First-principles data

The band of the antisymmetric deformation of CH3 bonded to N (2 modes per cell) at the reacting site after the step (O)2Hf(NEtMe)2* + H2O → (O)2Hf(NEtMe)(OH)* + HNEtMe (earlier: Hf(NEtMe)4 binds at O-H and loses NEtMe as HNEtMe, then the grafted group loses NEtMe as HNEtMe to another O-H) on amorphous SiO2 with 4.1 OH/nm² (1.5 nm² cell) was studied in DFT (PBEsol) (remark: such values missed their lab check in r2SCAN+rVV10; one small patch, and a learned potential made the glass; the product may have lower forms), where its intensity-weighted centroid of the harmonic frequencies equals 1418 1/cm.